* BaSr₂V₃O₉ (P-3m1, no. 164): HSE06 hybrid DFT (remark: doubtful: it includes the strain energy of another functional's geometry) E_f -2.74 eV atom⁻¹
* MgY₃Sc₃Se₈ (R-3m, no. 166), neutral Sc self-interstitial (Scᵢ), 30-atom host supercell: DFT (PBEsol) near-Fermi-level density of states (DOS, window half-width ≈ 0.4 eV) 0.443 states/eV per atom